Computed values

* Sc$_2$IrAg (Fm$\bar{3}$m), neutral Ag antisite on the Sc site ($\mathrm{Ag_{Sc}}$), 32-atom supercell, elemental reference states: HSE06 hybrid DFT (remark: doubtful: it includes the strain energy of another functional's geometry) formation energy 1.80 eV
* LaNi$_6$Si$_4$ (P$\bar{6}$m2), neutral H interstitial ($\mathrm{H_{i}}$), 33-atom supercell, elemental reference states: r²SCAN+rVV10 formation energy 0.53 eV
* Ti$_2$S$_3$ (P$\bar{3}$1c), neutral Ti self-interstitial ($\mathrm{Ti_{i}}$), 40-site supercell, μ_Ti at the Ti-rich limit: HSE06 hybrid DFT (remark: doubtful: it includes the strain energy of another functional's geometry) formation energy -0.92 eV
* Mo$_3$Re$_2$S$_7$Te$_3$ (Cm), neutral vacancy on the S sublattice ($\mathrm{V_{S}}$) (site 4 of 7), 30-atom supercell, elemental reference states: rVV10 formation energy 2.16 eV
* In$_4$Al$_4$P$_5$Sb$_3$ (Pm), neutral Sb antisite on the P site ($\mathrm{Sb_{P}}$) (site 5 of 5), 64-atom supercell, elemental reference states: mBEEF (remark: doubtful: it includes the strain energy of another functional's geometry) formation energy 0.68 eV
* RuPtNi2Al2 (P4mm), neutral Pt-on-Al antisite (8-fold site), 24-atom cell, from the pure elements: AM05 (remark: doubtful: it includes the strain energy of another functional's geometry) formation energy 0.87 eV
* In2Bi2Se5 (P-3m1), neutral In-on-Se antisite (next to 3 Bi and 3 In), 36-atom cell, from the pure elements: r²SCAN+D3(BJ) formation energy 1.63 eV
* TaNb$_6$C$_3$N$_4$ (Cm), neutral Ta antisite on the Nb site ($\mathrm{Ta_{Nb}}$) (site 6 of 6), 42-atom supercell, elemental reference states: r2SCAN meta-GGA formation energy -0.06 eV
* LiBa$_4$Ta$_3$O$_{12}$ (Im$\bar{3}$m), neutral vacancy on the Ta sublattice ($\mathrm{V_{Ta}}$), 40-atom supercell, elemental reference states: HSE06 hybrid DFT (remark: doubtful: it includes the strain energy of another functional's geometry) formation energy 18.25 eV
* MgGa$_3$ (Pm$\bar{3}$m), neutral vacancy on the Ga sublattice ($\mathrm{V_{Ga}}$), 32-site supercell, μ_Ga at the Ga-rich limit: HSE06 hybrid DFT (remark: doubtful: it includes the strain energy of another functional's geometry) formation energy 0.35 eV
* Sc4CoSb (C2/c), neutral Sc-on-Sb antisite, 24-atom cell, from the pure elements: vdW-DF2 (remark: doubtful: it includes the strain energy of another functional's geometry) formation energy 2.41 eV
* MgZnBi, neutral vacancy on the Zn sublattice ($\mathrm{V_{Zn}}$) in a sheet, 24-atom supercell, elemental reference states: DFT-LDA (remark: doubtful: it includes the strain energy of another functional's geometry) formation energy -0.13 eV